DFT results

Co(CO)3(NO) adsorbed on amorphous SiO2 with 4.1 OH per nm², coverage 0.69 per nm², intact; HSE06-D3//r²SCAN+rVV10 (remark: the same calculation in r2SCAN+rVV10 missed its lab check; one small patch, and a learned potential made the glass; the surface is metastable, as it has a lower form); ΔE_ads (negative means binding): -0.75 eV
a-HfO2 (6.7 OH/nm²), HfI4 adsorbed on a full inhibitor layer of ethanol (bound by EtOH + OH* → C2H5O* + H2O; 5.9 per nm²), less one molecule per cell,, surface cell area 1.19 nm²; transition-state theory on r²SCAN+rVV10 (remark: not checked against measurements; one patch of a glass that a learned potential made; with estimated vibrations); Arrhenius parameter Ea of molecular desorption at 250 °C: 0.65 eV; log10 of the pre-exponential factor for molecular desorption in s⁻¹ at 250 °C: 17.8; log10 of the rate coefficient for molecular desorption in s⁻¹ at 150 °C: 10.0; log10 of the rate coefficient for molecular desorption in s⁻¹ at 250 °C: 11.5; log10 of the rate coefficient for molecular desorption in s⁻¹ at 350 °C: 12.5
Fe [Im-3m], in tension along [111], other stresses relaxed; PBEsol (remark: functionals differ widely for this metal); true tensile stress at 15% strain: 25.1 GPa; true tensile stress at 17.5% strain: 27.6 GPa; true tensile stress at 20% strain: 29.6 GPa; true tensile stress at 22.5% strain: 31.1 GPa
B-doped wurtzite Al0.67Sc0.33N with B on 16.7% of cation sites, zero external stress, random alloy modelled by one Al24Sc16B8N48 SQS; r²SCAN+rVV10; piezoelectrically stiffened longitudinal sound velocity along the c axis: 8.56 km s⁻¹
reactant complex of the gas-phase reaction MoOF4 + cyclo[NHSiH2NHSiH2] → MoO(cyclo[NSiH2NHSiH2])F3 + HF, singlet; second reactant: a molecular model of a silazane ring of two Si; surface modeled: silicon nitride; ωB97M-V//ωB97X-D3(BJ) (remark: not checked against measurements; a structure keeps a stray imaginary mode); ΔH_298 with respect to the isolated reactants: -79.1 kJ/mol
gas-phase dissociation FeCpH → FeCp + H; B2GP-PLYP-D3(BJ)//ωB97X-D3(BJ) (remark: not checked against measurements; a ground state's spin is unsure); energy required to break the bond at T = 0 K: 3.04 eV
polar Pca2₁ phase of HfO2 with 3.12 cat.% Y and F on 1.56% of anion sites, no applied stress, one quasirandom Hf31YO63F supercell, single-domain homogeneous reversal, Pbcm-mediated, O crossing from one side of the cation planes to the other; HSE06 on r²SCAN+rVV10 geometries; calculated electronic band gap (at the transition state): 5.87 eV
gas-phase negative ion formation via e⁻ + AgCl(CO) → Ag(CO) + Cl⁻; r²SCAN-D4//ωB97X-D3(BJ) (remark: not checked against measurements); 0 K thermochemical limit for the reaction: 0.82 eV
bare, unpassivated (110) RuAl, surface Ru atom (bonded to 6 Al and 4 Ru, and to Cl of the adsorbate; 0.1 Å above the adsorbate-free surface's top heavy atom) beside intact adsorbed SiMe3Cl, θ = 1.00 nm⁻²; RPBE ΔSCF on r²SCAN+rVV10 geometries (remark: its lab check passed, but had no case like this; its calibration, in a metal, may not carry over; at best metastable, as a reacted form is lower); Ru 3d5/2 binding energy (referenced to the Fermi level, calibrated to one measured line): 278.74 eV
gaseous BH2(CO)⁻, anion of: carbonyldihydridoboron; ωB97M-V//ωB97X-D3(BJ); 2S+1 (ground state): 1
IGZO (ZnInGaO4) [R3m], Al_Ga, modeled as ordered, uncharged defects at 1E20/cm³; PBEsol (partly with r²SCAN force constants) + T-matrix and Boltzmann transport (remark: the same calculation in r2SCAN missed its lab check; the real, disordered material conducts heat much less well); lattice thermal conductivity perpendicular to the c axis at 300 K: 24.7 W/m-K; lattice thermal conductivity along the c axis at 300 K: 18.3 W/m-K
β-Si3N4(0001) with 6.0 NH2 and 6.0 NH per nm², band of the scissor of NH2 bonded to Si (one mode per cell) at the reacting site after the step N-H* + SiH3(NiPr2) → N-SiH3* + HNiPr2, 1.5 nm² cell; rev-vdW-DF2 (remark: not checked against measurements; the product may have lower forms); surface-normal component of the infrared intensity per cell: 26 km/mol